[HSE] CdTe (P6422): calculated bandgap energy = 0.9 eV [expt.: CdTe (F-43m): band gap 1.56 eV (bulk)]
[HSE] As2GeK2 (Ibam, #72): calculated bandgap energy = 1.6 eV